Computed values

When CrCoPd2 in P4/mmm is calculated with DFT-HSE06 (remark: doubtful: it relaxed to a cell whose proportions differ from the given one's by over 8%), the density of states N(E) averaged over approximately EF ± 0.2 eV is 0.566 states/eV per atom, the spin polarization near EF is 6.51 %, the c11 is 192.0 GPa, the c12 is 43.50 GPa, the c13 is 127.5 GPa and the c33 is 148.2 GPa. We ran DFT-r2SCAN on NbO in Pm-3m (+3% biaxial strain in the (110) plane, other dimensions held) and found that its lowest q = 0 optical phonon frequency ν_opt (minus sign if imaginary) is 89.51 cm^-1. When Zr4C5 in I4/m (on the lattice of Ti4C5) is calculated with DFT-r2SCAN, the mean nearest-neighbour distance is 2.115 Å and the average nearest-neighbor distance at the 6-coordinate Zr site is 2.152 Å. We ran WC on CsIrS2 in R3m and found that its reciprocal of the direction-averaged inverse hole effective mass is 0.904 m_0. When Ti3Pt2PdGa2Al in Amm2 is calculated with r²SCAN+rVV10+SOC (remark: doubtful: it includes the strain energy of another functional's geometry), the formation enthalpy is -0.84 eV/atom. When YTeCl in P4/nmm is calculated with vdW-DF-cx, the volume is 24.6 A^3/atom. We ran DD-r²SCANH on ZrGeO4 in I41/amd and found that its calculated VBM–CBM gap is 7.41 eV. We ran DFT-r2SCAN on La4SeS3F4 in Fmm2 and found that its calculated VBM–CBM gap is 1.94 eV. We ran DFT-r2SCAN on AlGaN2 in P4/nmm (periodic 2/2 multilayer) and found that its volume is 8.8 A^3/atom. In experiments on GeSe (orthorhombic, Pnma) at ambient pressure, the density is 5.52 g/cm³. We ran r²SCAN+rVV10 on GeSe in I4/mmm (at 2 GPa) and found that its unit-cell parameter a is 3.929 Å, its unit-cell edge length c is 11.47 Å, its crystal density is 5.688 g/cm3, its mean nearest-neighbour distance is 2.520 Å and its average nearest-neighbor distance at the 6-coordinate Ge site is 2.793 Å. We ran DFT-HSE06 on CaBiSe3 in C2/m (cell parameters taken from BaBiSe3) and found that its calculated VBM–CBM gap is 1.56 eV. When CdIn2PbO6 in R3 is calculated with DFT-PBEsol (remark: doubtful: the gap is so narrow that the bands may be inverted), the electron effective mass is 0.11 m_0.